## CaGe4Se5 (P1)
r2SCAN+rVV10 results
atomic volume: 23.9 Å^3/atom

## tetragonal AlGa₃N₄ (I-42m, #121), temperature: 300
Boltzmann equation in PET-MAD, on a structure that the potential relaxed and DFT didn't results
relative coherence contribution to the lattice thermal conductivity at 300 K (BTE, machine-learned potential): 0.12 %
Γ_4ph/Γ_total of heat-carrying modes (300 K, BTE, ML potential): 2.7 %
Λ50 at 300 K (phonon BTE, MLIP): 365.6 nm
MLIP lattice thermal conductivity in the a direction at 300 K from the phonon BTE: 121.76 W/mK
b-axis lattice thermal conductivity at 300 K (machine-learned interatomic potential, phonon BTE): 121.76 W/mK
κL,c(300 K) from MLIP + phonon BTE: 115.30 W/mK

## trigonal BiCa₃Te₂ (P-3m1, #164)
r2SCAN+rVV10 results
formation energy: -1.52 eV/atom

## Hf2Zr3N4 (P-3m1)
r²SCAN results
net spin moment: 0.00 μ_B/atom

## monoclinic O₄ScY (Cm, #8)
r²SCAN results
atomic volume: 11.7 Å^3/atom

## monoclinic Mo₂O₇Sr (C2/c, #15), temperature: 100
Boltzmann equation in r2SCAN results
mean relative spectral width of the phonon modes at 100 K from Boltzmann transport theory at the r²SCAN level: 32.96 %

## TiNbVO6 (Cm)
r²SCAN results
remark: the magnetic order is undecided
net spin moment: 0.22 μ_B/atom

## orthorhombic C₄Hf₃Lu (Cmmm, #65)
r²SCAN results
B0: 216 GPa

## Cs5GeAs3 (Pnma), temperature: 300
r²SCAN results
maximum directional lattice thermal conductivity at 300 K from the Boltzmann transport equation with r2SCAN: 0.28 W/mK
isotopically pure average lattice thermal conductivity at 300 K (r2SCAN, BTE): 0.24 W/mK
four-phonon contribution to the total scattering rate of heat-carrying phonons at 300 K (BTE, r2SCAN): 16.9 %
phonon mean free path at which the normalized cumulative κL reaches 0.5 (BTE with r2SCAN, T = 300 K): 5.0 nm
r2SCAN phonon thermal conductivity in the a direction at 300 K from Boltzmann transport theory: 0.22 W/mK
lattice thermal conductivity along the b axis at 300 K (BTE, r2SCAN): 0.28 W/mK

## LiIn2GaF6 (Fm-3m), element: Li
r2SCAN, harmonic results
lowest optical phonon frequency ω_opt(Γ) in r2SCAN (< 0 if imaginary): 32 cm⁻¹
r2SCAN maximum zone-center phonon frequency without the nonanalytic correction: 494 cm⁻¹
r2SCAN minimum phonon frequency ω_min over cell-doubling modes (< 0 if imaginary): 16 cm⁻¹
largest imaginary phonon frequency (r2SCAN, given as negative, 0 if none): 0 cm⁻¹
maximum phonon energy ħω_max (r²SCAN): 494 cm⁻¹
r2SCAN phonon frequency averaged over all modes: 199 cm⁻¹

## tetragonal Au₂CdS₄Si (P-4, #81)
HSE06 results
calculated minimum direct band gap: 4.15 eV

## Li2Ag4PbBr8 (P-3m1)
r2SCAN+rVV10 results
atomic volume: 24.7 Å^3/atom